Simulation summary

| formula | symmetry | method | remark | formation energy [eV atom⁻¹] | lab value |
|---|---|---|---|---|---|
| Ca2FeNi3P4 | P-4m2 | PET-OMat-S (machine-learned potential) | not the ground state | -0.8 | - |
| Pt2Pd3Cu | P4/mmm | PET-OMat-S (machine-learned potential) | - | -0.1 | - |
| Sr3Al | P4/mmm | r2SCAN | - | -0.1 | - |
| nickel ditelluride (NiTe2) | Cmcm | rVV10 | - | -0.1 | NiTe2 (P-3m1): formation enthalpy = -21 kcal/mol, or -0.304 eV/atom (298 K) |
| Ru2CuAl6 | C2/c | OFR2 | doubtful: it includes the strain energy of another functional's geometry | -0.3 | - |
| RePtS3Se | P3m1 | r2SCAN+rVV10 | - | -0.3 | - |
| Cu2TiSeTe2 | Cmc21 | r2SCAN | - | -0.5 | - |
| CePdAs2 | P4/nmm | HSE06 | - | -1.1 | - |
| TaHg5 | P4/mmm | TM | - | 0.2 | - |
| BaLuCuAlO5 | P4mm | LDA | - | -2.9 | - |
| Ca2CoCuN2 | Pmmm | BLYP | doubtful: it includes the strain energy of another functional's geometry | -0.8 | - |
| Y2Hf3ScRh6 | I4mm | PBEsol | - | -0.9 | - |
| WPt7 | I4/mmm | HSE06 | doubtful: it includes the strain energy of another functional's geometry | -0.2 | - |
| Zr2AgAuIn4 | Amm2 | PBEsol | - | -0.3 | - |
| TiPt2S2Se4 | P3m1 | vdW-DF2 | - | -0.7 | - |
| Ba6Pt5O15 | R32 | PBEsol | - | -1.7 | - |